monoclinic In₅GaP₆ (100) surface (C2, #5), 18.5 Å thick film by MS0 (remark: doubtful: it includes the strain energy of another functional's geometry) → specific surface energy 0.71 J/m2
tetragonal AgCu₁₅Al₄ (P4/mmm, #123), Cd replacing Al (Cd_Al) (site 1 of 2), dopant: Cd, 12.5% by PBEsol → DOS near E_F (about ±0.4 eV) 0.297 states/eV per atom